Simulation summary

| Crystal | Space group | Method | Result |
|---|---|---|---|
| tetragonal CaCu₂Ge₂ | No. 139 | DFT-PBEsol | resistivity of a square wire of width 8 nm at room temperature 15.7 μΩ-cm |
| triclinic Y₆RuI₁₀ | No. 2 | r2SCAN+rVV10 | cell volume per atom 36.6 Å3/atom |
| monoclinic Ho₂CrO₆ | No. 15 | DFT-r2SCAN | cell volume per atom 12.5 Å3/atom |
| trigonal RbSnSiH | No. 156 | DFT-HSE06 | magnetic moment 0.00 Bohr magnetons per atom |
| δ-Ni2Al3 | P-3m1 | phonons alone in PBEsol, at 300 K | electron mean free path at room temperature 28.4 nm |
| trigonal CdHfCl₆ | No. 163 | HSE06+D3 | cell volume per atom 26.2 Å3/atom |
| rhombohedral Y₃ScGe₃ | No. 161 | DFT-r2SCAN | formation energy per atom -0.97 eV/atom |
| orthorhombic RuAsP | No. 31 | r2SCAN, of the electrons alone, at long wavelengths | double refraction 0.543; index of refraction 4.309 |